crystal	symmetry	system	theory	result
Ba5As2P	Ama2	-	PET-MAD-S 1.6 (machine-learned potential)	largest normal-mode wavenumber at the simulation cell's Brillouin-zone center 195.3 cm⁻¹
Ni5Ag4	No. 12	-	DFT-r2SCAN	net magnetic moment μ 0.34 μ_B/atom
Sn2Cu3Ni6Sb	No. 164	-	DFT-HSE06	DOS near E_F (about ±0.4 eV) 0.363 states/eV per atom
Hf10VSnSb4	C2	Zr substituting for Hf (6-fold site), 1 in 20	DFT-r2SCAN	cell parameter a 12.36 Å; b 11.02 Å; unit-cell edge length c 5.604 Å; average of the 6 shortest interatomic distances from the doping site 2.876 Å; change in cell volume per atom 0.185 %
ZnAg2Sr	No. 160	-	DFT-HSE06	DOS near E_F (about ±0.4 eV) 0.366 states/eV per atom
TiBaO3	No. 20	Gd_Ba defect (site 1 of 2), sublattice concentration 1/6	SevenNet-0+D3(BJ) (machine-learned potential)	substitution energy -0.25 eV
SnVGe	No. 153	-	PBEsol+SOC	calculated E_gap 0.00 eV
Zr4GeC2S	No. 187	-	DFT-PBEsol	C33 301.1 GPa; C44 131.7 GPa; Poisson's ratio (Hill) 0.230; longitudinal wave velocity of the polycrystalline aggregate 6.896 km/s; transverse sound velocity v_t of the polycrystalline aggregate 4.083 km/s; elastic Debye temperature θ_D 538.9 K